rhombohedral ordered Sn₀.₇₅Si₀.₂₅O₂ (R-3, #148) by HLE17 (remark: doubtful) → hole effective mass mh* harmonically averaged over directions 2.990 m0
triclinic SnSi₂P₃ (P1, #1) by r2SCAN+rVV10 → hole effective mass mh* harmonically averaged over directions 0.367 m0, ΔH_mix relative to SiP (R3m) and SnP (R3m) 21.32 meV/atom
orthorhombic Ba₂CdS₃ (Immm, #71) by r²SCAN (remark: doubtful) → hole effective mass mh* harmonically averaged over directions 0.896 m0
CaSc2ZrO6 (R3) by PBEsol → hole effective mass mh* harmonically averaged over directions 2.292 m0, Hill shear modulus 72.55 GPa, VRH Young's modulus 189.1 GPa, stiffness matrix element C11 292.3 GPa, stiffness matrix element C12 145.0 GPa
monoclinic SrY₂F₈ (C2/m, #12) by HLE16 (remark: doubtful) → hole effective mass mh* harmonically averaged over directions 5.192 m0
cubic Rb₂CdZnF₆ (Fm-3m, #225) by PBEsol (remark: doubtful) → hole effective mass mh* harmonically averaged over directions 1.036 m0
SrZrTeO6 (P312) by OFR2 → hole effective mass mh* harmonically averaged over directions 6.027 m0
rhombohedral FeInF₆ (R-3, #148) by PBEsol (remark: not the ground state; doubtful) → hole effective mass mh* harmonically averaged over directions 1.911 m0
monoclinic BaSr₂CaSe₂S₂ (P2/m, #10) by r2SCAN+D3(BJ)-ATM → hole effective mass mh* harmonically averaged over directions 0.501 m0, highest zone-center phonon frequency of the computed cell 230.8 cm⁻¹, ΔH_mix relative to BaSr₂CaSe₄ (P2/m) and BaSr₂CaS₄ (P2/m) 23.85 meV/atom
triclinic H₂GaBr₅ (P1, #1) by optB88-vdW → hole effective mass mh* harmonically averaged over directions 1.277 m0
monoclinic ordered In₀.₅Ga₀.₅At₃ (C2, #5) by HSE06+D3(BJ) → hole effective mass mh* harmonically averaged over directions 0.859 m0, Hill shear modulus 9.33 GPa, VRH Young's modulus 23.82 GPa, highest zone-center phonon frequency of the computed cell 166.1 cm⁻¹, ΔH_mix relative to InAt₃ (C2/m) and GaAt₃ (C2/m) 4.366 meV/atom, Voigt-Reuss-Hill Poisson ratio ν_VRH 0.277
rhombohedral Na₂LiInCl₆ (R3, #146) by LDA (remark: doubtful) → hole effective mass mh* harmonically averaged over directions 1.849 m0
Ba3Sc2Cu2O5Se2 (I4/mmm) by PBEsol → hole effective mass mh* harmonically averaged over directions 0.818 m0
tetragonal Pb₄CdTeSe₄ (I4/m, #87) by mBJ → hole effective mass mh* harmonically averaged over directions 0.387 m0
LiNbO3-type MgSiO₃ by PBEsol → hole effective mass mh* harmonically averaged over directions 1.777 m0, Hill shear modulus 147.7 GPa, VRH Young's modulus 365.2 GPa, stiffness matrix element C11 471.0 GPa, stiffness matrix element C12 157.1 GPa [measured: MgSiO3 (perovskite, Pnma): shear modulus 184.2 GPa (298 K, Voigt-Reuss-Hill average); MgSiO3 (phase not stated): Young's modulus 90 GPa (ceramic)]
monoclinic InAl₂SbAs₂ (Cm, #8) by PBEsol+D3(BJ) → hole effective mass mh* harmonically averaged over directions 0.133 m0
Rb2LaYO4 (P2/m) by SCAN → hole effective mass mh* harmonically averaged over directions 1.143 m0
rhombohedral Ag₂HfWO₆ (R-3, #148) by LDA → hole effective mass mh* harmonically averaged over directions 1.907 m0
trigonal SnSi₅C₆ (P3m1, #156) by r²SCAN → hole effective mass mh* harmonically averaged over directions 0.607 m0
trigonal LiLuSTe (P3m1, #156) by LDA (VWN) → hole effective mass mh* harmonically averaged over directions 0.326 m0
trigonal ScInAlN₃ (P3m1, #156) by r²SCAN (remark: doubtful) → hole effective mass mh* harmonically averaged over directions 0.694 m0
K3Ag2AuCl6 (C2/m) by r²SCAN (remark: doubtful) → hole effective mass mh* harmonically averaged over directions 3.421 m0
monoclinic MgZn₃Si₂O₈ (Cm, #8) by r2SCAN+D4 → hole effective mass mh* harmonically averaged over directions 1.243 m0
Rb2La2SSe3 (P3m1) by PBEsol → hole effective mass mh* harmonically averaged over directions 0.818 m0, Hill shear modulus 19.92 GPa, VRH Young's modulus 50.35 GPa, stiffness matrix element C11 66.81 GPa, stiffness matrix element C12 24.59 GPa